DFT results

[PET-OMat-S (machine-learned potential)] rhombohedral Ta7Mo (R-3m): lowest optical phonon frequency at Γ (imaginary shown as negative) = 74.65 cm-1
[GFN1-xTB (tight binding)] tetragonal Ag8Al (I4/mmm): lowest optical phonon frequency at Γ (imaginary shown as negative) = 76.54 cm-1
[PET-MAD-S 1.6 (machine-learned potential)] cubic Mg6SnSiNF (F-43m): lowest optical phonon frequency at Γ (imaginary shown as negative) = -47.27 cm-1
[DFT (PBEsol)] Hf2VAl (P4/mmm): lowest optical phonon frequency at Γ (imaginary shown as negative) = 103.6 cm-1, R at 589 nm = 51.83 %, n(589 nm) = 4.536, extinction coefficient at 589 nm = 2.649, n(193 nm) = 1.296, extinction coefficient at 193 nm = 2.089